Calculated properties

Formula	System	Method	Remark	NQCC C_Q for ¹⁷O [MHz]	Asymmetry ηQ of the quadrupole coupling tensor
amorphous InGaZnO4	O atom (bonded to 2 In, 1 Ga and 1 Zn; to 1 In, 1 Ga and 1 Zn without the defect; 2.21 Å from the defect) at an O vacancy (charge +2; the missing O was bonded to 1 In, 2 Ga and 1 Zn; nearest metals Ga at 2.2 Å, Ga at 2.2 Å, In at 2.3 Å, Zn at 2.7 Å and In at 3.3 Å)	r2SCAN	such values missed their lab check; a learned potential made the glass	-2.81	0.80